{"formula": "TaSiAs", "sg": "P4/nmm", "case": "(100) surface, 3.5 Å film", "xc": "PET-OMAD-S (machine-learned potential)", "surface energy σ [J m⁻²]": 1.71}
{"formula": "β-molybdenum ditelluride", "case": "neutral C at an interstitial site, 24-atom host supercell", "xc": "rVV10", "density of states N(E) averaged over approximately E_F ± 0.4 eV [states/eV per atom]": 0.371}
{"formula": "SnSi3", "sg": "P-3m1", "case": "(10-10) surface, 10.5 Å film, hydrogen-capped", "xc": "GGA-PBE", "surface energy γ relative to the bulk crystal and gas-phase H2 [J m⁻²]": 0.080}
{"formula": "MoSeTe", "sg": "R3m", "xc": "SevenNet-0+D3(BJ) (machine-learned potential)", "frequency of the lowest Γ-point optical mode (negative values denote imaginary frequencies) [cm⁻¹]": 95.68}